r2SCAN with HSE06 band edges run on 2H-SiC (P63mc), interstitial H, in the growth that favours it most finished: formation energy with Fermi level in mid gap = 3.00 eV